DFT results

Ba₂CuO₃ in Immm, No. 71, (001) in-plane biaxial strain of +2.4% / r2SCAN meta-GGA / DOS within ~0.2 eV of E_F 0.117 states/eV per atom / total energy per atom referenced to zero strain 8.173 meV/atom / average in-plane normal stress (+ tensile, − compressive) 3.276 GPa
B2 TiRu in Pm3̄m, No. 221, uniaxial strain ∥ [111]: +0.75% / HSE06 hybrid DFT / calculated band gap E_g 0.00 eV [measured: unstrained TiRu (B2, Pm-3m): band gap 0 eV (a metal, no gap)]
CsRbSn₂O₃ in R3̄m, No. 166 / HSE06 hybrid DFT (remark: doubtful: the k-mesh, or the interpolation on it, may be too coarse) / 589 nm reflectivity 12.44 % / optical constant n at 589 nm 2.059 / imaginary refractive index (589 nm) 0.219
Cs₂SnCl₃Br in I4mm, No. 107 / EV93 / hole eff. mass (directional harmonic avg.) 0.253 m₀
Cr₃FeAl₄ in P4/mmm, No. 123 / DFT (PBEsol) (remark: not the ground state) / magnetic moment 1.06 μB/atom
TiZr₂Ru₄Ge₂Si₂ in Immm, No. 71 / optB88-vdW / DOS within ~0.4 eV of E_F 0.676 states/eV per atom
BaSrGeS₄ in P2₁/m, No. 11 / HSE06 hybrid DFT / shortest bond length from S to its first coordination sphere 2.193 Å / d_max from S to its first coordination shell 2.214 Å
ordered ZrSe₁.₂Te₀.₈ in P3̄m1, No. 164 / rev-vdW-DF2 / DOS within ~0.4 eV of E_F 0.278 states/eV per atom